Computed values

## tetragonal CuCr5Se8 (space group I-4m2, No. 119), Co(Cr) (4-fold site), 1 in 10
r2SCAN meta-GGA results
substitution energy: 0.7 eV

## rhombohedral In5Al3As8 (space group R3m, No. 160), Si(As) (site 3 of 8), 1 in 24
r2SCAN+D3(BJ) results
remark: doubtful: it includes the strain energy of another functional's geometry
substitution energy: 2.1 eV

## Cs2GeAs2 (space group Ibam), Te substituting for As, 1 in 12
PBEsol+D3(BJ) results
remark: doubtful: it includes the strain energy of another functional's geometry
substitution energy: -0.1 eV

## Ni3In (space group Pm-3m), Pt substituting for Ni, 1 in 24
r2SCAN meta-GGA results
substitution energy: -0.6 eV